Calculated properties

r2SCAN run on orthorhombic BaRhIn2 (Cmcm) finished: net spin moment = 0.0 μ_B/atom